Crystal; System; Theory; Mean length of the stretching bonds [Å]
OH-terminated α-cristobalite SiO2(101) with 4.9 single Si-OH groups per nm²; "band of the O-H stretch of weakly hydrogen-bonded OH bonded to Si (the higher in wavenumber of 2 such; 2 modes per cell) at the reacting site before the step O-H* + Mo(NtBu)2(NMe2)2 → O-Mo(NtBu)2(NMe2)* + HNMe2, cell area 1.6 nm²"; rev-vdW-DF2; 0.976